Q: What does DFT-PBEsol give for a Li-for-Mg substitution (Li_Mg) (site 1 of 2) in rhombohedral MgBiO3 (R3) (1 in every 8 substituted) (remark: doubtful: the moment doesn't fit the electron count, so bands are partly filled on this k-mesh)?
A: The net spin moment of the cell is 0.507 μB and the largest spin moment on one atom is 0.038 μB.